With HSE06, we obtain for the (F_O + N_O) complex in bixbyite Y2O3 (charge -1, spin 1/2, about C1 symmetry, nucleus: Y with 6 O at 2.28 to 2.34 Å, 3.84 Å from the atom with the most spin) (remark: hardly checked against measurements for such a metal; this charge is never the stable one; the orbital term is left out, and may be large; the isotropic part lacks core polarization) a ⁸⁹Y isotropic hyperfine coupling constant of -26.7 MHz and an A_dip(⁸⁹Y) (A∥ = A_iso + 2A_dip) of -1.38 MHz.